{"formula": "AgAl2Ti(100) slab", "sg": "I-4m2", "case": "t_film = 9.7 Å", "xc": "GGA-PBEsol", "density of states within about 0.2 eV of the Fermi level [states/eV per atom]": 0.972}
{"formula": "Nb2RhS6", "sg": "C2/m", "case": "two-dimensional structure, 2L", "xc": "rMS-RPBEl", "density of states within about 0.2 eV of the Fermi level [states/eV per atom]": 0.253}
{"formula": "ScPtPdIn", "sg": "F-43m", "case": "(110) surface, 6.9 Å film", "xc": "r²SCAN", "density of states within about 0.2 eV of the Fermi level [states/eV per atom]": 0.521}
{"formula": "Bi2Pd5Sr(001) slab", "sg": "Immm", "case": "t_film = 11.5 Å", "xc": "HSE", "density of states within about 0.2 eV of the Fermi level [states/eV per atom]": 0.461}
{"formula": "CoHfSi3(100) slab", "sg": "Cmmm", "case": "t_film = 5.7 Å", "xc": "vdW-DF-cx", "density of states within about 0.2 eV of the Fermi level [states/eV per atom]": 0.696}
{"formula": "GaSiZr4(101) slab", "sg": "P4/mcc", "case": "t_film = 6.2 Å", "xc": "r²SCAN+SOC", "density of states within about 0.2 eV of the Fermi level [states/eV per atom]": 0.911}
{"formula": "Co3Ge3PdSi(010) slab", "sg": "Cm", "case": "t_film = 8.9 Å", "xc": "HSE", "density of states within about 0.2 eV of the Fermi level [states/eV per atom]": 0.267}
{"formula": "BaPtNiAl5", "sg": "Imm2", "xc": "SOGGA", "density of states within about 0.2 eV of the Fermi level [states/eV per atom]": 0.326}
{"formula": "MnAgAl2", "sg": "P4/mmm", "case": "(110) surface, 5.9 Å film", "xc": "HSE", "remark": "doubtful", "density of states within about 0.2 eV of the Fermi level [states/eV per atom]": 0.378, "spin polarisation near the Fermi level [%]": -41.02}
{"formula": "RuTi2W(110) slab", "sg": "P4/mmm", "case": "t_film = 10.9 Å", "xc": "optB88-vdW", "density of states within about 0.2 eV of the Fermi level [states/eV per atom]": 1.135}
{"formula": "Al2La3Sn2(100) slab", "sg": "Immm", "case": "t_film = 8.8 Å", "xc": "HSE", "density of states within about 0.2 eV of the Fermi level [states/eV per atom]": 0.712}
{"formula": "CoMg2Sc2(101) slab", "sg": "I4/mmm", "case": "t_film = 12.3 Å", "xc": "r²SCAN", "density of states within about 0.2 eV of the Fermi level [states/eV per atom]": 0.595, "spin polarisation near the Fermi level [%]": 13.94, "largest spin moment on one atom [μB]": 1.381}
{"formula": "Ru2Pt2NiAl5", "sg": "P4/mmm", "case": "(110) surface, 8.6 Å film", "xc": "optPBE-vdW", "density of states within about 0.2 eV of the Fermi level [states/eV per atom]": 0.475}
{"formula": "Cu2IrMg4(0001) slab", "sg": "R-3m", "case": "t_film = 7.0 Å", "xc": "GGA-PBEsol", "density of states within about 0.2 eV of the Fermi level [states/eV per atom]": 0.632}
{"formula": "NiAs-type IrSn(100) slab", "case": "t_film = 10.0 Å", "xc": "r²SCAN", "density of states within about 0.2 eV of the Fermi level [states/eV per atom]": 0.545}
{"formula": "Mg3RhAg2", "sg": "P4/mmm", "case": "(110) surface, 11.2 Å film", "xc": "HSE", "density of states within about 0.2 eV of the Fermi level [states/eV per atom]": 0.295}
{"formula": "In4PdY5(101) slab", "sg": "P4/mmm", "case": "t_film = 6.9 Å", "xc": "GGA-PBEsol", "density of states within about 0.2 eV of the Fermi level [states/eV per atom]": 0.914}
{"formula": "As4CuGe3(010) slab", "sg": "Pmn2_1", "case": "t_film = 13.3 Å", "xc": "r²SCAN+D3(BJ)-ATM", "density of states within about 0.2 eV of the Fermi level [states/eV per atom]": 0.353}
{"formula": "indium monobismuthide (InBi)", "sg": "P4/nmm", "xc": "HSE", "density of states within about 0.2 eV of the Fermi level [states/eV per atom]": 0.234, "mean Fermi velocity [10⁵ m/s]": 7.673}
{"formula": "AlGa2Ni2", "case": "(11-20)-oriented slab, approximately 8 Å thick, indexed in the unit cell of the ordered structure", "xc": "HSE", "density of states within about 0.2 eV of the Fermi level [states/eV per atom]": 0.323}
{"formula": "Rh3Sn4(11-20) slab", "sg": "R-3m", "case": "t_film = 10.2 Å", "xc": "r²SCAN+rVV10", "density of states within about 0.2 eV of the Fermi level [states/eV per atom]": 0.541}
{"formula": "Cu5Rh", "case": "(010)-oriented slab, about 7 Å thick, with platinum in place of the outermost copper", "xc": "HSE", "density of states within about 0.2 eV of the Fermi level [states/eV per atom]": 0.547}
{"formula": "AlFe5Mn2(100) slab", "sg": "I4/mmm", "case": "t_film = 3.9 Å", "xc": "HISS", "density of states within about 0.2 eV of the Fermi level [states/eV per atom]": 0.200, "spin polarisation near the Fermi level [%]": 29.68, "largest spin moment on one atom [μB]": 3.735}
{"formula": "TaNb2Mo3", "sg": "P4/mmm", "case": "(101) surface, 12.1 Å film", "xc": "HSE", "density of states within about 0.2 eV of the Fermi level [states/eV per atom]": 0.712}